Simulation summary

At the DFT (PBEsol) level, Ru-for-Co substitution at the Σ5 (310)[001] STGB of fluorite-structured CoSi₂ (solute coverage of 1.12 nm⁻²) (remark: not checked against measurements; a lower structure may exist) shows a most-stable-site segregation energy, bulk CoSi₂ same-site reference, negative when bound of -1.27 eV.